Calculated properties

Sn3As4 (space group P-43m) (at 3 GPa) was studied in WC, where its hole effective mass (harmonic mean over directions) equals 0.343 m₀. Ag3PSe4 (space group Pmn21) (-1.5% biaxial strain in the (001) plane) was studied in PBEsol, where its conduction-band effective mass equals 0.14 m₀. VMnIrNi (space group Pmmm) was studied in LDA, where its orbital part of the moment on the most strongly magnetic element equals 0.003 μB, its Poisson's ratio (Voigt–Reuss–Hill average) equals 0.260, its polycrystalline longitudinal sound velocity equals 6.237 km/s, its transverse elastic wave velocity in the polycrystal equals 3.552 km/s and its Debye temperature Θ_D from the average sound velocity equals 519.1 K. Within MACE-MPA-0 (machine-learned potential), AgCu6 (space group R-3m) is found to have a heat of formation of 0.09 eV/atom.